According to B3LYP-D4/C-PCM with no outer waters, [GeF4(OH)(H2O)]- in aqueous media (octahedral structure, 2S + 1 = 1) has a highest harmonic wavenumber of 3800 cm-1.
According to B3LYP-D4/C-PCM with no outer waters, the aqueous [Co(HPO4)(H2O)5]⁺ ion (octahedral, singlet, ligand bound by 1 phosphoryl O, protonated at phosphoryl O; ligand, in any protonation state: phosphate) has a highest harmonic wavenumber of 3780 cm-1.
According to B3LYP-D4/C-PCM with no outer waters, [In(NH3)2(H2O)4]³⁺(aq) (octahedral structure, 2S + 1 = 1) has a highest harmonic wavenumber of 3798 cm-1.
At the B3LYP-D4/C-PCM with no outer waters level, aqueous [Cu(CH2N5)(H2O)] (linear, singlet, ligand bound by 1 ring N; ligand, in any protonation state: 5-aminotetrazolate) shows a highest harmonic wavenumber of 3799 cm-1.